Simulation summary

| formula | symmetry | case | theory | Seebeck coefficient with 10¹⁹ electrons per cm³ at 600 K by AMSET [μV/K] | peak power factor with electrons at 600 K by AMSET [μW/(cm K²)] | peak power factor with electrons at 600 K by AMSET along the best axis [μW/(cm K²)] | ratio of the best axis's peak power factor with electrons at 600 K by AMSET to the worst axis's at that doping | peak figure of merit with electrons at 600 K for an assumed lattice |
|---|---|---|---|---|---|---|---|---|
| TlGaTe2 | I4/mcm | temperature: 600, bands: hse06, carriers: electrons, doping: 19 | AMSET without the carriers' screening of phonons (r2SCAN's bands fitted to HSE06's, with spin-orbit coupling) | -375 | 12.0 | 17.1 | 1.8 | 0.40 |
| PbCuScTe3 | Cmcm, orthorhombic | temperature: 600, bands: hse06, carriers: electrons, doping: 19 | AMSET without the carriers' screening of phonons (r2SCAN's bands fitted to HSE06's, with spin-orbit coupling) | -318 | 8.8 | 13.6 | 3.7 | 0.40 |
| CaPbSnSe3 | P3m1, trigonal | temperature: 600, bands: hse06, carriers: electrons, doping: 19 | AMSET without the carriers' screening of phonons (r2SCAN's bands fitted to HSE06's, with spin-orbit coupling) | -204 | 8.0 | 8.8 | 1.1 | 0.23 |
| Na2AgSb | Cmcm, orthorhombic | temperature: 600, bands: hse06, carriers: electrons, doping: 19 | AMSET without the carriers' screening of phonons (r2SCAN's bands fitted to HSE06's, with spin-orbit coupling) | -368 | 19.9 | 32.1 | 2.9 | 0.68 |
| PbSnS2 | P21/m | temperature: 600, bands: hse06, carriers: electrons, doping: 19 | AMSET without the carriers' screening of phonons (r2SCAN's bands fitted to HSE06's, with spin-orbit coupling) | -306 | 20.0 | 37.7 | 3.8 | 0.58 |
| Sr3LaBi3 | R3c, rhombohedral | temperature: 600, bands: hse06, carriers: electrons, doping: 19 | AMSET without the carriers' screening of phonons (r2SCAN's bands fitted to HSE06's, with spin-orbit coupling) | -42 | 8.0 | 17.7 | 5.9 | 0.37 |
| RaCd2Sb2 | Pnma | temperature: 600, bands: hse06, carriers: electrons, doping: 19 | AMSET without the carriers' screening of phonons (r2SCAN's bands fitted to HSE06's, with spin-orbit coupling) | -316 | 18.7 | 40.9 | 5.5 | 0.74 |